Calculated properties

Formula; Space group; Case; experiment; Theory; Remark; Result
zinc blende gallium(III) phosphide(110) slab; -; 9.6 Å slab; surface energy = 1.9 J/m² (zinc-blende, (110) face); GGA-PBEsol; -; surface energy 0.89 J/m²
ordered Ba0.5Sr0.5Pd2As2; C2/m, No. 12; point defect V_As[0] (site 1 of 2), 30-atom supercell, elemental reference states; -; PET-OMAD-S (machine-learned potential); -; formation energy 1.72 eV
ordered In0.5Ga0.5S0.5Te0.25Se0.25; P31m, No. 157; -; -; PET-OMat-S+D3(BJ) (machine-learned potential); -; bulk modulus 28 GPa
HfTa2C3(10-10) slab; P-3m1, No. 164; 11.0 Å slab; -; GGA-PBEsol; -; "mean distance to the nearest neighbour 2.111 Å; distance between the film's outermost nuclei 9.763 Å; shortest distance between two atoms 1.991 Å"
WGeSi; -; (100)-oriented film, thickness ≈ 8 Å, Pt substituted for the outermost Ge; -; DFT-LDA; -; density of states within about 0.2 eV of the Fermi level 0.749 states/eV per atom
Rb2S3; Cmc21; (100) surface, 11.0 Å film; -; PBE+D3(BJ); -; ionization potential 4.52 eV
YTaC2(11-20) slab; R-3m, No. 166; 9.7 Å slab; -; DFT-LDA; -; density of states within about 0.2 eV of the Fermi level 0.273 states/eV per atom
Al2PN; P-4m2, No. 115; -; -; DFT-LDA; doubtful: it includes the strain energy of another functional's geometry; energy of mixing from AlN and AlP in the F-43m structure 287.2 meV/atom
Ga6PN5; Cm, No. 8; -; -; GGA-PBEsol; -; formation energy -0.05 eV per atom
ordered Mg0.4Zn0.6S(11-20) slab; R3m, No. 160; 5.8 Å slab; -; GGA-PBEsol; -; calculated band gap 2.77 eV
Au; Im-3m; (001) surface, 8.3 Å film; Au (fcc, Fm-3m): work function = 5.47 eV (single crystal, (001) face); revPBE; -; work function 4.75 eV
ordered Sn0.5Si0.5O2; Pmn2_1, No. 31; -; -; GGA-PBEsol; -; "lattice constant a 2.963 Å; lattice constant b 9.105 Å; lattice constant c 4.429 Å; density 5.859 g/cm³; mean distance to the nearest neighbour 1.861 Å; mean distance from Si to its 6 nearest neighbours 1.840 Å"
ordered Sn0.75Ge0.25; P-4m2, No. 115; -; -; GGA-PBE; -; volume 33.4 Å³ per atom
sodium lutetium sulfide (NaLuS2); R-3m, No. 166; (11-20) surface, 5.7 Å slab; -; DFT-LDA; -; electron affinity 3.14 eV
RuGe; Pm-3m, No. 221; point defect Ge_Ru[0], supercell of 32 atoms, under ruthenium-rich conditions; -; DFT-LDA; doubtful: it includes the strain energy of another functional's geometry; formation energy 3.17 eV
ordered In0.75Al0.25Sb; Pmm2, No. 25; -; -; GGA-PBE; -; formation energy -0.13 eV per atom
Cu2GaBS4(100) slab; I-4, No. 82; 12.7 Å slab; -; GGA-PBEsol; -; surface energy 1.10 J/m²
ordered In0.5Al0.5N; P3m1, No. 156; point defect N_Al[0], 36-atom supercell, elemental reference states; -; PET-OMat-S (machine-learned potential); -; formation energy 7.18 eV
orthorhombic NiGe; Pnma; (100) surface, 5.3 Å film; -; GGA-PBEsol; -; work function 4.52 eV
Ga3P2As; I-4m2; neutral P vacancy, 30-atom cell; -; GGA-PBE; doubtful: the moment doesn't fit the electron count, so bands are partly filled on this k-mesh; "net spin moment of the cell 0.699 μB; largest spin moment on one atom 0.041 μB"
MgHg2; I4/mmm; (100) surface, 3.9 Å film; -; GGA-PBE; doubtful; density of states within about 0.2 eV of the Fermi level 0.411 states/eV per atom
Cu2Sb-type manganese aluminum germanide(100) slab; -; 5.8 Å slab; -; GGA-PBEsol; -; "density of states within about 0.2 eV of the Fermi level 0.791 states/eV per atom; spin polarisation near the Fermi level -23.14 %; largest spin moment on one atom 2.424 μB"
ordered Ta0.5Nb0.5C(11-20) slab; P-6m2, No. 187; 5.6 Å slab; -; GGA-PBEsol; -; density of states within about 0.2 eV of the Fermi level 0.269 states/eV per atom
ordered MoS0.75Se0.75Te0.5; P3m1, No. 156; point defect Te_Se[0] (site 1 of 3), 36 atoms/cell; -; PBE+D3(BJ); -; "mean outward shift of the defect site's first shell of neighbours 0.064 Å; largest shift of a host atom 0.073 Å"